Relaxed structures from a DFT study of Sn on Si's site at the Si core of the Lomer edge dislocation in SiC (F-43m)

They can include metastable forms and reference structures, such as a clean host or a free molecule. Learned potentials proposed many of the starting structures, and made any amorphous part.

The defect in the dipole's cell (C280Si279Sn), relaxed in r2SCAN:
560
Lattice="15.3561 -15.482 -1.5404 15.3562 15.482 1.5401 0 0 12.3218" pbc="T T T"
Si 15.314 -13.821 0
C 13.916 -12.653 0
C 16.969 -12.727 0.001
Si 15.743 -9.397 0.001
Si 18.818 -9.437 -0.001
Si 12.736 -9.32 0
Si 9.728 -9.208 0
C 14.273 -8.265 0
C 17.307 -8.301 -0.001
C 20.413 -8.327 -0.012
C 8.187 -8.197 0.001
C 11.269 -8.209 0.001
Si 6.649 -5.165 0
Si 9.726 -5.165 0
Si 12.734 -5.074 0
Si 15.73 -4.988 0
Si 18.816 -4.943 -0.001
Si 21.965 -4.875 0
Si 25.123 -4.875 0
C 8.187 -4.182 0
C 5.178 -4.063 0
C 11.197 -4.062 0
C 14.163 -3.908 0
C 17.212 -3.858 0
C 20.337 -3.788 0
C 26.75 -3.788 0
C 23.544 -3.689 0
Si 7.036 -1.048 -0.005
Si 9.339 -1.047 -0.004
Si 4.172 -0.686 -0.005
Si 12.203 -0.686 -0.005
Si 1.125 -0.584 0
Si 15.25 -0.584 0
Si 18.354 -0.515 0
Si 28.733 -0.515 0
Si 21.549 -0.363 0
Si 25.538 -0.363 0
C 8.187 2.242 1.384
C 15.068 -14.907 1.541
Si 14.068 -11.565 1.541
Si 17.109 -11.631 1.541
C 18.728 -10.558 1.541
C 15.653 -10.49 1.541
C 12.673 -10.375 1.541
Si 8.188 -7.185 1.541
Si 11.272 -7.188 1.541
Si 14.285 -7.196 1.541
Si 17.32 -7.189 1.541
Si 20.426 -7.191 1.54
Si 23.544 -7.2 1.541
C 6.641 -6.179 1.541
C 9.734 -6.178 1.541
C 12.776 -6.119 1.541
C 15.784 -6.081 1.541
C 18.86 -6.067 1.54
C 21.986 -6.029 1.541
Si 8.187 -3.18 1.539
Si 5.25 -3.02 1.539
Si 11.124 -3.02 1.54
Si 14.04 -2.823 1.541
Si 17.094 -2.757 1.54
Si 20.255 -2.664 1.54
Si 26.833 -2.664 1.54
Si 23.544 -2.534 1.54
C 6.772 -2.054 1.538
C 9.603 -2.054 1.538
C 3.929 -1.762 1.54
C 12.445 -1.762 1.54
C 15.463 -1.671 1.54
C 18.558 -1.611 1.54
C 28.53 -1.61 1.54
C 21.77 -1.478 1.54
C 25.317 -1.478 1.54
Si 6.237 1.403 1.515
Si 10.138 1.403 1.515
Si 3.049 1.594 1.541
Si 13.326 1.594 1.541
Si 16.418 1.66 1.54
Si 19.439 1.758 1.54
Si 27.649 1.758 1.54
Si 22.255 2.085 1.54
Si 24.833 2.086 1.54
C 4.79 2.652 1.541
C 11.584 2.652 1.541
C 14.762 2.755 1.541
C 17.816 2.828 1.54
C 20.701 3.047 1.54
C 26.386 3.048 1.54
C 23.544 3.322 1.54
Si 6.59 5.981 1.528
Si 9.785 5.981 1.527
Si 12.914 6.044 1.539
Si 15.989 6.085 1.541
Si 18.996 6.161 1.541
Si 22.003 6.273 1.541
C 8.188 7.117 1.541
C 11.318 7.155 1.528
C 14.425 7.181 1.54
C 17.458 7.217 1.54
C 20.462 7.273 1.541
Si 18.997 10.408 1.54
Si 12.915 10.539 1.539
Si 16.001 10.493 1.54
C 14.519 11.624 1.54
C 17.568 11.574 1.541
Si 15.314 -13.821 3.081
C 13.916 -12.653 3.081
C 16.969 -12.727 3.081
Si 15.743 -9.397 3.081
Si 18.817 -9.437 3.082
Si 12.735 -9.32 3.081
Si 9.728 -9.208 3.081
C 14.273 -8.264 3.081
C 17.306 -8.301 3.082
C 20.412 -8.327 3.093
C 8.187 -8.197 3.081
C 11.269 -8.209 3.081
Si 6.649 -5.164 3.081
Si 9.726 -5.164 3.081
Si 12.734 -5.073 3.081
Si 15.729 -4.988 3.081
Si 18.816 -4.943 3.082
Si 21.965 -4.875 3.081
Si 25.123 -4.875 3.081
C 8.188 -4.18 3.081
C 5.179 -4.061 3.081
C 11.196 -4.061 3.081
C 14.163 -3.907 3.081
C 17.212 -3.858 3.081
C 20.337 -3.788 3.081
C 26.75 -3.788 3.081
C 23.544 -3.689 3.081
Si 7.039 -1.05 3.08
Si 9.335 -1.049 3.081
Si 4.179 -0.681 3.081
Si 12.196 -0.681 3.081
Si 1.127 -0.584 3.081
Si 15.249 -0.584 3.081
Si 18.354 -0.515 3.081
Si 28.734 -0.515 3.081
Si 21.549 -0.363 3.081
Si 25.538 -0.363 3.081
C 5.904 0.37 3.081
C 10.472 0.37 3.081
C 2.801 0.512 3.081
C 13.574 0.512 3.081
C 16.663 0.575 3.081
C 19.761 0.673 3.081
C 27.327 0.673 3.081
C 22.725 1.069 3.081
C 24.362 1.069 3.081
Sn 8.187 3.578 3.081
Si 4.87 3.774 3.081
Si 11.505 3.774 3.081
Si 14.622 3.851 3.081
Si 17.663 3.917 3.081
Si 20.611 4.099 3.081
Si 26.476 4.099 3.081
Si 23.544 4.287 3.081
C 6.441 4.903 3.081
C 9.934 4.903 3.081
C 13.003 4.924 3.081
C 16.078 4.992 3.081
C 19.058 5.107 3.081
C 22.014 5.269 3.081
C 25.073 5.269 3.081
Si 11.305 8.291 3.081
Si 14.411 8.292 3.081
Si 17.446 8.286 3.081
Si 20.459 8.294 3.081
C 12.871 9.415 3.081
C 15.947 9.401 3.081
C 18.955 9.363 3.081
C 9.745 9.452 3.081
Si 14.637 12.725 3.081
Si 17.691 12.659 3.081
C 16.268 13.811 3.081
C 15.066 -14.907 4.621
Si 14.073 -11.565 4.621
Si 17.123 -11.633 4.621
C 18.759 -10.561 4.62
C 15.664 -10.49 4.621
C 12.677 -10.375 4.621
Si 8.188 -7.185 4.621
Si 11.272 -7.188 4.621
Si 14.286 -7.196 4.621
Si 17.322 -7.189 4.622
Si 20.425 -7.189 4.627
Si 23.544 -7.202 4.622
C 6.641 -6.179 4.621
C 9.734 -6.179 4.621
C 12.777 -6.119 4.621
C 15.785 -6.081 4.621
C 18.86 -6.066 4.625
C 21.987 -6.03 4.623
Si 8.187 -3.18 4.622
Si 5.25 -3.02 4.622
Si 11.124 -3.02 4.622
Si 14.04 -2.823 4.621
Si 17.094 -2.757 4.622
Si 20.255 -2.664 4.621
Si 26.833 -2.664 4.621
Si 23.544 -2.534 4.621
C 6.772 -2.054 4.623
C 9.603 -2.054 4.624
C 3.929 -1.762 4.622
C 12.445 -1.762 4.622
C 15.463 -1.671 4.621
C 18.558 -1.61 4.621
C 28.53 -1.61 4.621
C 21.77 -1.478 4.621
C 25.317 -1.478 4.621
Si 6.236 1.403 4.646
Si 10.139 1.403 4.647
Si 3.049 1.594 4.621
Si 13.326 1.594 4.621
Si 16.418 1.661 4.621
Si 19.439 1.758 4.621
Si 27.649 1.758 4.621
Si 22.255 2.086 4.621
Si 24.832 2.086 4.621
C 4.79 2.653 4.621
C 11.585 2.653 4.621
C 14.762 2.755 4.621
C 17.816 2.829 4.621
C 20.701 3.048 4.621
C 26.386 3.048 4.621
C 23.544 3.322 4.621
Si 6.59 5.981 4.634
Si 9.785 5.981 4.634
Si 12.914 6.044 4.623
Si 15.989 6.085 4.621
Si 18.996 6.161 4.621
Si 22.003 6.273 4.621
C 8.188 7.117 4.621
C 11.318 7.155 4.633
C 14.425 7.181 4.622
C 17.458 7.217 4.621
C 20.462 7.273 4.621
Si 18.997 10.409 4.621
Si 12.915 10.539 4.622
Si 16.002 10.494 4.621
C 14.52 11.625 4.621
C 17.568 11.575 4.621
C 8.187 2.244 4.777
Si 15.314 -13.821 6.161
C 13.916 -12.653 6.161
C 16.968 -12.726 6.161
Si 15.747 -9.397 6.161
Si 18.828 -9.442 6.161
Si 12.737 -9.321 6.161
Si 9.729 -9.209 6.161
C 20.431 -8.35 6.161
C 14.276 -8.266 6.161
C 17.313 -8.304 6.161
C 8.187 -8.197 6.161
C 11.27 -8.209 6.161
Si 6.649 -5.165 6.161
Si 9.726 -5.165 6.162
Si 12.735 -5.074 6.162
Si 15.73 -4.988 6.162
Si 18.817 -4.943 6.163
Si 21.966 -4.875 6.162
Si 25.122 -4.875 6.162
C 8.187 -4.182 6.162
C 5.178 -4.063 6.162
C 11.197 -4.062 6.162
C 14.163 -3.908 6.161
C 17.212 -3.857 6.162
C 20.338 -3.787 6.162
C 26.749 -3.788 6.162
C 23.544 -3.689 6.162
Si 7.036 -1.048 6.166
Si 9.339 -1.047 6.166
Si 4.172 -0.686 6.167
Si 12.203 -0.686 6.167
Si 1.125 -0.583 6.161
Si 15.25 -0.583 6.161
Si 18.354 -0.514 6.161
Si 28.733 -0.514 6.161
Si 21.549 -0.363 6.161
Si 25.538 -0.363 6.161
C 5.878 0.355 6.175
C 10.497 0.355 6.175
C 2.797 0.512 6.162
C 13.578 0.512 6.162
C 16.665 0.575 6.161
C 19.761 0.673 6.161
C 27.327 0.674 6.161
C 22.725 1.069 6.161
C 24.362 1.069 6.161
Si 8.187 3.547 6.196
Si 4.907 3.76 6.161
Si 11.467 3.759 6.161
Si 14.608 3.849 6.161
Si 17.658 3.917 6.161
Si 20.609 4.099 6.161
Si 26.478 4.099 6.161
Si 23.544 4.287 6.161
C 6.597 4.779 6.157
C 9.778 4.779 6.157
C 12.972 4.921 6.16
C 16.067 4.992 6.161
C 19.054 5.107 6.161
C 22.013 5.268 6.161
C 25.074 5.269 6.161
Si 11.306 8.293 6.168
Si 14.41 8.292 6.163
Si 17.446 8.285 6.161
Si 20.459 8.294 6.161
C 12.871 9.416 6.166
C 15.946 9.401 6.162
C 18.955 9.362 6.161
C 9.745 9.452 6.163
Si 14.637 12.725 6.162
Si 17.691 12.659 6.161
C 16.268 13.811 6.161
C 15.067 -14.906 7.701
Si 14.074 -11.565 7.701
Si 17.123 -11.632 7.701
C 18.76 -10.561 7.701
C 15.665 -10.49 7.701
C 12.677 -10.375 7.701
Si 8.188 -7.186 7.701
Si 11.273 -7.189 7.701
Si 14.287 -7.197 7.701
Si 17.325 -7.192 7.701
Si 20.435 -7.202 7.701
Si 23.544 -7.205 7.701
C 6.64 -6.18 7.701
C 9.735 -6.18 7.701
C 12.778 -6.121 7.701
C 15.787 -6.083 7.701
C 18.866 -6.073 7.701
C 21.988 -6.033 7.701
Si 8.187 -3.182 7.703
Si 5.249 -3.022 7.702
Si 11.126 -3.022 7.702
Si 14.042 -2.825 7.702
Si 17.094 -2.756 7.701
Si 20.255 -2.663 7.701
Si 26.832 -2.663 7.701
Si 23.544 -2.533 7.701
C 6.771 -2.058 7.704
C 9.603 -2.057 7.704
C 3.926 -1.766 7.704
C 12.449 -1.766 7.704
C 15.463 -1.67 7.702
C 18.558 -1.61 7.701
C 28.529 -1.61 7.701
C 21.77 -1.478 7.701
C 25.317 -1.478 7.701
Si 6.227 1.426 7.707
Si 10.148 1.426 7.707
Si 3.046 1.595 7.702
Si 13.329 1.595 7.702
Si 16.418 1.661 7.701
Si 19.439 1.758 7.701
Si 27.649 1.759 7.701
Si 22.255 2.086 7.701
Si 24.833 2.086 7.701
C 8.187 2.405 7.729
C 4.778 2.653 7.702
C 11.597 2.653 7.702
C 14.763 2.756 7.702
C 17.815 2.829 7.701
C 20.701 3.048 7.701
C 26.386 3.048 7.701
C 23.544 3.323 7.701
Si 6.623 5.946 7.701
Si 9.752 5.946 7.701
Si 12.903 6.04 7.701
Si 15.984 6.084 7.701
Si 18.994 6.161 7.701
Si 22.002 6.273 7.701
C 8.188 7.113 7.701
C 11.3 7.132 7.701
C 14.418 7.178 7.701
C 17.455 7.216 7.701
C 20.461 7.273 7.701
Si 18.996 10.408 7.702
Si 12.914 10.539 7.704
Si 16.001 10.493 7.702
C 14.519 11.625 7.703
C 17.567 11.574 7.702
Si 15.314 -13.821 9.242
C 13.916 -12.653 9.242
C 16.968 -12.726 9.242
Si 15.747 -9.398 9.242
Si 18.828 -9.442 9.242
Si 12.738 -9.321 9.242
Si 9.729 -9.209 9.242
C 20.431 -8.35 9.242
C 14.276 -8.266 9.242
C 17.313 -8.304 9.242
C 8.187 -8.197 9.242
C 11.27 -8.209 9.242
Si 6.648 -5.167 9.242
Si 9.727 -5.167 9.242
Si 12.735 -5.075 9.242
Si 15.731 -4.989 9.241
Si 18.817 -4.943 9.239
Si 21.966 -4.875 9.241
Si 25.122 -4.875 9.241
C 8.187 -4.185 9.241
C 5.178 -4.064 9.242
C 11.197 -4.064 9.242
C 14.165 -3.91 9.241
C 17.212 -3.858 9.24
C 20.338 -3.788 9.241
C 26.749 -3.788 9.241
C 23.544 -3.689 9.241
Si 7.037 -1.046 9.241
Si 9.338 -1.046 9.242
Si 4.173 -0.684 9.242
Si 12.201 -0.684 9.242
Si 1.125 -0.584 9.242
Si 15.25 -0.584 9.242
Si 18.354 -0.514 9.242
Si 28.733 -0.514 9.241
Si 21.549 -0.363 9.242
Si 25.538 -0.362 9.242
C 5.892 0.367 9.242
C 10.483 0.367 9.242
C 2.798 0.512 9.242
C 13.577 0.512 9.242
C 16.664 0.576 9.242
C 19.761 0.673 9.242
C 27.327 0.674 9.242
C 22.725 1.069 9.242
C 24.363 1.069 9.242
Si 8.188 3.576 9.242
Si 4.907 3.76 9.242
Si 11.468 3.76 9.242
Si 14.608 3.849 9.242
Si 17.658 3.917 9.242
Si 20.609 4.099 9.242
Si 26.478 4.1 9.241
Si 23.544 4.287 9.242
C 6.596 4.785 9.242
C 9.779 4.784 9.242
C 12.971 4.921 9.242
C 16.067 4.992 9.242
C 19.054 5.107 9.242
C 22.013 5.269 9.242
C 25.074 5.269 9.241
Si 11.296 8.28 9.242
Si 14.406 8.289 9.242
Si 17.444 8.284 9.242
Si 20.458 8.293 9.241
C 9.743 9.449 9.242
C 12.865 9.409 9.242
C 15.944 9.399 9.241
C 18.953 9.361 9.241
Si 14.637 12.726 9.242
Si 17.689 12.657 9.243
C 16.268 13.812 9.242
C 15.066 -14.907 10.782
Si 14.073 -11.565 10.782
Si 17.123 -11.633 10.782
C 18.76 -10.561 10.783
C 15.664 -10.49 10.782
C 12.677 -10.375 10.782
Si 8.188 -7.185 10.782
Si 11.272 -7.189 10.782
Si 14.286 -7.197 10.782
Si 17.322 -7.19 10.781
Si 20.425 -7.189 10.776
Si 23.544 -7.202 10.781
C 6.641 -6.18 10.782
C 9.734 -6.18 10.782
C 12.777 -6.12 10.782
C 15.785 -6.082 10.781
C 18.86 -6.066 10.778
C 21.987 -6.03 10.78
Si 8.187 -3.182 10.78
Si 5.249 -3.022 10.781
Si 11.126 -3.022 10.781
Si 14.042 -2.825 10.781
Si 17.095 -2.757 10.781
Si 20.255 -2.664 10.781
Si 26.833 -2.664 10.781
Si 23.544 -2.534 10.781
C 6.771 -2.058 10.779
C 9.603 -2.057 10.779
C 3.926 -1.766 10.78
C 12.449 -1.766 10.78
C 15.464 -1.671 10.782
C 18.558 -1.611 10.782
C 28.529 -1.61 10.781
C 21.77 -1.478 10.782
C 25.317 -1.478 10.782
Si 6.227 1.426 10.776
Si 10.148 1.426 10.777
Si 3.046 1.595 10.782
Si 13.329 1.595 10.782
Si 16.418 1.661 10.782
Si 19.439 1.758 10.782
Si 27.649 1.759 10.782
Si 22.255 2.086 10.782
Si 24.833 2.086 10.782
C 8.188 2.405 10.755
C 4.779 2.653 10.782
C 11.596 2.653 10.782
C 14.763 2.756 10.782
C 17.815 2.829 10.782
C 20.701 3.048 10.782
C 26.387 3.048 10.782
C 23.544 3.323 10.782
Si 6.623 5.946 10.783
Si 9.752 5.946 10.783
Si 12.903 6.04 10.782
Si 15.984 6.084 10.782
Si 18.994 6.161 10.782
Si 22.002 6.273 10.782
C 8.187 7.113 10.782
C 11.3 7.132 10.783
C 14.418 7.178 10.782
C 17.455 7.216 10.782
C 20.461 7.273 10.782
Si 18.996 10.407 10.782
Si 12.914 10.539 10.78
Si 16 10.492 10.781
C 14.519 11.625 10.781
C 17.566 11.572 10.782
C 5.878 0.355 12.308
C 10.497 0.355 12.309
C 2.797 0.512 12.322
C 13.578 0.512 12.322
C 16.665 0.575 12.322
C 19.761 0.673 12.322
C 27.327 0.673 12.322
C 22.725 1.068 12.322
C 24.363 1.069 12.322
Si 8.187 3.547 12.287
Si 4.908 3.759 12.323
Si 11.467 3.759 12.323
Si 14.608 3.849 12.323
Si 17.658 3.917 12.322
Si 20.609 4.099 12.322
Si 26.478 4.1 12.322
Si 23.544 4.287 12.322
C 6.597 4.779 12.327
C 9.778 4.779 12.327
C 12.972 4.921 12.323
C 16.067 4.992 12.322
C 19.054 5.107 12.322
C 22.013 5.269 12.322
C 25.074 5.269 12.322
Si 11.306 8.293 12.316
Si 14.409 8.292 12.321
Si 17.445 8.285 12.322
Si 20.459 8.293 12.322
C 12.871 9.416 12.318
C 15.946 9.4 12.322
C 18.954 9.362 12.322
C 9.744 9.452 12.321
Si 14.637 12.725 12.321
Si 17.689 12.657 12.321
C 16.267 13.811 12.322
